| Crystal | Symmetry | Method | Pressure coefficient of the band gap dE_g/dP [meV/GPa] | Calculated dE_g/d ln V [eV] | Calculated rate of change of the minimum vertical gap with the natural logarithm of volume [eV] | Bulk modulus [GPa] |
|---|---|---|---|---|---|---|
| orthorhombic Ba₂Ge₂Se₅ | Pnma, #62 | r2SCAN+rVV10 | -71.0 | 2.08 | 2.15 | 29.3 |
| Ba2BiScO6 | Fm-3m | r²SCAN | 55.8 | -7.69 | -7.73 | 138 |